Computed values

Compound	Symmetry	Case	Theory	Remark	Result
Ir7Pt	Fm-3m	neutral Ir vacancy (next to 10 Ir and 2 Pt), 32-atom cell, Ir-rich	r2SCAN meta-GGA	-	defect formation energy 1.2 eV
rock-salt PbTe	Fm-3m	Pt substituting for Pb, 1 in 16	SCAN+rVV10	doubtful: it includes the strain energy of another functional's geometry	substitutional energy 1.8 eV
V₃PdN	#166	point defect S_N, 1-in-7 replacement	HSE06 hybrid DFT	doubtful: the cells may differ in a second way, such as a distortion that only some of them made, so their differences needn't come from the stated change	substitutional energy 2.1 eV
HfPdCu	-	(110) film, about 7 Å thick, with Mn for the outermost Cu	DFT-LDA	-	electron work function 4.5 eV
K₂MnCl₄Br₂	#139	-	optB88-vdW	-	largest on-site spin moment 2.867 μB
Cu₂BiO₃	#14	-	HSE06 hybrid DFT	-	average volume per atom 14 Å^3/atom
VRuNiGa	I-4m2	(100) surface, 3.8 Å film	DFT-LDA	-	electron work function 4.9 eV
V₂W₃Sn	#65	-	r2SCAN meta-GGA	-	DOS within ~0.4 eV of EF 0.625 states/eV per atom; ΔE_mix vs. Cmmm V₅Sn and Cmmm W₅Sn 31.38 meV/atom
SrGa₂Se₂Te₂	#66	point defect Sb_Se, 1-in-8 replacement	r2SCAN meta-GGA	-	a-axis lattice constant 6.618 Å; cell length b 11.42 Å; c lattice constant 11.51 Å; average of the 2 shortest interatomic distances from the doping site 2.625 Å; change in average atomic volume 1.012 %
Mo₂Ru₃Ni	#156	(112̄0) surface, d_slab = 8.1 Å	r2SCAN meta-GGA	-	E_surf 2.8 J/m^2
LuPo	Fm-3m	(110) surface, 8.7 Å film	GGA-PBEsol	-	electron work function 3.5 eV
KNaHgTe₂	#119	neutral point defect Te_Hg, 25-atom simulation cell, with respect to the elemental phases	SCAN+rVV10	doubtful: it includes the strain energy of another functional's geometry	defect formation energy 0.6 eV